Crystal  Case  Method  Remark  Result
clean Ir(111) surface  O atom (bonded to C, and to 2 Ir of the surface) of intact adsorbed HCHO, coverage = 0.98/nm2  PBEsol ΔSCF on r²SCAN+rVV10 geometries  at best metastable, as a reacted form is lower  Fermi-referenced O 1s XPS binding energy calibrated to a single measured peak 530.81 eV
monoclinic (P21/c) Hf0.5Zr0.5O2 with Se on 3.12% of the anion sites  cell and ions relaxed to zero stress, single Hf16Zr16O62Se2 SQS cell  HSE06  not checked against measurements  calculated energy gap (counting any defect levels) 3.26 eV